| formula | case | functional | remark | result |
|---|---|---|---|---|
| β-Si3N4(0001) with 6.0 NH2 and 6.0 NH per nm² | C atom (in C5H5Ru; bonded to H, 2 C and Ru; one of 5 alike) of the adsorbed product of the step N-H* + RuCp2 → N-Ru(C5H5)* + CpH, coverage 0.67 per nm² | r2SCAN ΔSCF on r2SCAN+rVV10 geometries | not checked against measurements; the product may have lower forms | core-level C 1s binding-energy shift (relative to C bonded to H, 2 C and Ru in gaseous RuCp2) -1.15 eV; initial-state part of the C 1s shift (relative to C bonded to H, 2 C and Ru in gaseous RuCp2) -0.28 eV; final-state (screening) part of the C 1s shift (relative to C bonded to H, 2 C and Ru in gaseous RuCp2) -0.87 eV |
| chlorine-passivated Si(100)-2×1 surface with a single Cl on every dimer atom | C atom (in C2H4; bonded to 2 H and C, and to Si of the surface; one of 2 alike) of reacted C2H4 (inserted into a surface Si-Si bond), θ = 0.85 nm⁻² | HSE06 ΔSCF on r2SCAN+rVV10 geometries | not checked against measurements; other products may be lower | C 1s CLS vs. the C site with 2 H and one C as bonded neighbors in gas-phase C2H4 -1.28 eV |
| adsorbate-free Ru(0001) | C atom (in C11H13Hf; bonded to 3 H and Hf, and to 3 Ru of the surface) of reacted HfCp2Me2 (split into C11H13Hf (on Ru) and CH3 (on Ru)), θ = 0.99 nm⁻² | PBEsol ΔSCF on r2SCAN+rVV10 geometries | not checked against measurements; other products may be lower | core-level C 1s binding-energy shift (relative to C bonded to 3 H and Hf in gaseous HfCp2Me2, after adding the adsorbate-free surface's work function) 1.60 eV |
| amorphous SiO2 with 4.1 OH per nm² | C atom (in a molecule with no bond to the surface; bonded to 2 H and 2 C; one of 2 alike) of intact adsorbed 3-hexyne, coverage 0.69 per nm² | r2SCAN ΔSCF on r2SCAN+rVV10 geometries | not checked against measurements; one small patch, and a learned potential made the glass; the surface is metastable, as it has a lower form | core-level C 1s binding-energy shift (relative to C bonded to 2 H and 2 C in gaseous hexyne) -0.14 eV; initial-state part of the C 1s shift (relative to C bonded to 2 H and 2 C in gaseous hexyne) 0.68 eV; final-state (screening) part of the C 1s shift (relative to C bonded to 2 H and 2 C in gaseous hexyne) -0.82 eV |